Q: What does r2SCAN give for CsCl-type LuPd (geometry optimized at the r²SCAN level)?
A: The ρ₀λ product (constant mean free path approximation) is 8.42 ×10⁻¹⁶ Ω m².

Q: What does transition-state theory on ωB97M-V//r²SCAN+rVV10 give for the reaction Ru(dmbd)(CO)3 → Ru(dmbd)(CO)2* + CO (Ru(dmbd)(CO)3 = tricarbonyl(2,3-dimethylbutadiene)ruthenium) at a full inhibitor layer of acetic acid (bound by AcOH + NH2* → C2H3O2* + NH3; 4.3 per nm²) on amorphous Si3N4, surface groups: 4.3 NH2/nm² + 4.3 NH/nm² (A = 1.16 nm², P = 10 Pa) (remark: not checked against measurements; a spectator ligand has slipped on or left its metal; its edge-sharing tetrahedra may be unusually reactive; one patch of a glass that a learned potential made; the slab has a lower form; with estimated vibrations)?
A: The log10 k_fwd (k_fwd in s⁻¹, adsorbed reactant) at 250 °C is -10.4.

Q: What does PBEsol give for MoAl5 (space group P6322) (geometry optimized at the r²SCAN level)?
A: The (ρ₀λ)_a, constant mean free path is 23.7 ×10⁻¹⁶ Ω m², the ρλ along the c axis at constant λ is 29.6 ×10⁻¹⁶ Ω m² and the resistivity times electron mean free path (same λ for all states, from the directional mean of the conductivity) is 25.4 ×10⁻¹⁶ Ω m².

Q: What does HSE06 give for a C atom occupying an O lattice site in HfZrO4 (space group Pc) (polar orthorhombic phase, Hf and Zr in alternate (001) planes, charge -1, spin 1/2, on the O site with 2 Hf and 2 Zr at a mean 2.19 Å, about C1 symmetry, nucleus: Zr with 6 O at 2.04 to 2.32 Å and 1 C at 2.19 Å, 2.19 Å from the atom with the most spin) (remark: this charge is never the stable one; the isotropic part is numerically unsure by about 3 MHz; the isotropic part lacks core polarization)?
A: The a_iso(⁹¹Zr) is -43.6 MHz.

Task: estimate the r²SCAN+rVV10//rev-vdW-DF2 result for Al–I bond scission in Al(Me-amd)I2* yielding Al(Me-amd)I* + I* on the Al/Sc termination of Al3Sc(111) (Me-amd: N,N'-dimethylacetamidinate) (remark: this method puts whole depositions too far uphill; an adsorbate has partly split).
Answer: reaction energy E_rxn, non-interacting separate adsorbates -0.20 eV

Task: estimate the r²SCAN+rVV10 result for tetragonal (P42/nmc) ZrO2 with Lu on 12.5% of the cation sites and compensating vacancies on 3.12% of the O sites (stress-free, one quasi-random Zr28Lu4O62 cell).
Answer: Born effective charge Z* of Lu (average) 3.95 e, Born effective charge Z* of Zr (average) 5.39 e and Born effective charge Z* of O (average) -2.69 e

Q: What does harmonic transition-state theory on RPBE//rev-vdW-DF2 give for the reaction Ru(chd)(CO)3* → Ru(chd)(CO)2* + CO* on Ru/Si-terminated CsCl-type RuSi(110) (chd: 1,3-cyclohexadiene) (remark: DFT didn't follow the whole path; the saddle is mainly another motion than the bond's breaking; the reactant is unbound in this method, so this means little)?
A: The log₁₀ of the forward rate constant k_f (s⁻¹) at 200 °C is 5.6, the log₁₀ of the forward rate constant k_f (s⁻¹) at 300 °C is 6.7 and the log₁₀ of the forward rate constant k_f (s⁻¹) at 400 °C is 7.4.

Task: estimate the r2SCAN result for sulfur at the coincidence-lattice interface of copper (111) with the tantalum-terminated (0001) face of WC-type TaN (area per solute 0.66 nm², supercell with 4:3 surface cells, rotation angle 30°, in-plane strains in TaN of -0.6% and -0.6%) (remark: not checked against measurements; an idealized interface, with no sites tried inside the TaN; the host has moments that may be an artifact; the conductor would break within itself first).
Answer: ΔE_seg^s, bulk Cu substitutional site → Cu fracture surface (negative if segregation is favored) -2.22 eV

Task: estimate the r²SCAN on rescaled RPBE geometries result for vacancy-trapped nitrogen in Ni (space group Fm-3m) (FM spin configuration) (remark: not checked against measurements; this functional tends to overestimate metals' moments).
Answer: common logarithm of the vacancy content per matrix atom that puts half of the N in N–vacancy complexes at 100 °C -7.6, common logarithm of the vacancy content per matrix atom that puts half of the N in N–vacancy complexes at 400 °C -4.6 and common logarithm of the vacancy content per matrix atom that puts half of the N in N–vacancy complexes at 800 °C -3.2

Q: What does r²SCAN+rVV10//rev-vdW-DF2 give for CH3CH(CH3)CH3_ads → CH3CH(CH2)CH3_ads + H_ads on aluminum-terminated RuAl(100) (remark: the same calculation in rev-vdW-DF2 missed its lab check)?
A: The forward activation barrier from the adsorbed reactant is 1.50 eV and the transition-state energy referenced to the vapor-phase reactant is 1.12 eV.

Q: What does one-shot HSE06 on r²SCAN+rVV10 orbitals and geometries give for a free-standing (0001) film of 8 cation layers cut from α (corundum, R-3c) Al2O3 (indexed on a 4.8 × 4.8 × 13.0 Å cell, with 1 × (3 O replaced by 2 N) on each face per 20 Å² cell) (remark: not checked against measurements; it may have no barrier to the lower form; only metastable; the k-mesh can miss a band edge)?
A: The EA (bulk band edge, higher-vacuum-level surface) is 1.47 eV and the EA (bulk band edge, lower-vacuum-level surface) is 0.26 eV.

Q: What does scalar-relativistic r²SCAN give for a free pair of neutral fluorine and platinum atoms (lowest state found, φ defined by V(r) = (Z_1Z_2e²/4πε_0r)φ(r)) (remark: not checked against measurements)?
A: The Coulomb screening function at an internuclear distance of 0.25 Å is 0.167, the Coulomb screening function at an internuclear distance of 0.3 Å is 0.129, the Coulomb screening function at an internuclear distance of 0.35 Å is 0.100, the Coulomb screening function at an internuclear distance of 0.4 Å is 0.0795, the Coulomb screening function at an internuclear distance of 0.45 Å is 0.0640 and the Coulomb screening function at an internuclear distance of 0.5 Å is 0.0517.